Simulation summary

amorphous SiO<sub>2</sub> surface bearing 4.1 OH groups per nm², reaction O-H* + Ru(C6H6)(chd) → O-Ru(chd)(C6H6·H)* (Ru(C6H6)(chd) = (benzene)(1,3-cyclohexadiene)ruthenium), at a gas pressure of 10 Pa, in a 1.45 nm² simulation cell
functional: transition-state theory on HSE06-D3(BJ)//r2SCAN+rVV10
remark: r2SCAN+rVV10 missed its lab check on sticking probabilities; a lower path may exist; one patch of a glass that a learned potential made; the product can fall back, so it assumes a further step that takes 1 s; the slab has a lower form; with estimated vibrations
log10(net TOF / s⁻¹) at 150 °C, without competing reactions: -15.0
log10(net TOF / s⁻¹) at 250 °C, without competing reactions: -15.1
log10(net TOF / s⁻¹) at 350 °C, without competing reactions: -15.1
log10(net TOF / s⁻¹) at 450 °C, without competing reactions: -15.1